* hexagonal GaNaCs₂F₆, temperature: 300: HSE06 largest eigenvalue of the κl tensor at 300 K (HSE06 + BTE) 0.93 W/m·K, orientation-averaged phonon thermal conductivity at 300 K excluding phonon-isotope scattering (BTE with the HSE06 hybrid functional) 0.89 W/m·K, τ_4ph⁻¹/τ_tot⁻¹ for heat-carrying phonons at T = 300 K (HSE06, Boltzmann equation) 17.0 %, MFP below which phonons contribute 50% of κ_lat at 300 K (HSE06, BTE) 12.2 nm, lattice thermal conductivity along the a axis at 300 K from the Boltzmann transport equation with HSE06 0.93 W/m·K, HSE06 phonon thermal conductivity in the b direction at 300 K from Boltzmann transport theory 0.93 W/m·K
* rhombohedral Mo₃Nb₄Ti (R3̄m, no. 166): PBEsol V/N 16 A^3/atom
* tetragonal NbEuNaKO₅ (P4/nmm, no. 129): r2SCAN V/N 15 A^3/atom
* Ta2Te2S (P21/m): Eliashberg theory (on r2SCAN's linear response, with PBEsol's spin-orbit correction) intrinsic coherence length ξ0 (r²SCAN, SOC-corrected where applicable) 89 nm, λ⟨ω²⟩ 154 meV², Allen-Dynes logarithmic average frequency ωln (r2SCAN, any SOC correction included) 9.4 meV
* monoclinic CrMgSrF₇ (P2₁/c, no. 14), temperature: 300: Boltzmann equation in PET-OMat, on a structure that the potential relaxed and DFT didn't (remark: without scattering by spins) MLIP-based phonon thermal conductivity in the b direction at 300 K from Boltzmann transport theory 1.04 W/m·K, c-axis phonon thermal conductivity κph at T = 300 K (Boltzmann transport equation, MLFF) 1.04 W/m·K
* CaAu3Ge (P4/nmm): r2SCAN+rVV10 ωp,a 4.39 eV, plasma energy along the b direction 4.39 eV, ωp,c 4.92 eV, ωp (maximum over directions) 4.92 eV
* orthorhombic Cu₃PtLa₂ (Imm2, no. 44): PBEsol shear elastic modulus 17 GPa, modulus of elasticity 48 GPa
* B19 PdTi (Pmma, no. 51): r2SCAN (remark: the magnetic order is undecided) highest magnetic moment on any atom 0.70 Bohr magnetons, saturation magnetisation μ_0M_s 0.00 T, magnitude of the spin polarisation of the Fermi-level density of states 0.00 %, E(lowest non-FM order) − E(FM) -2 meV per magnetic atom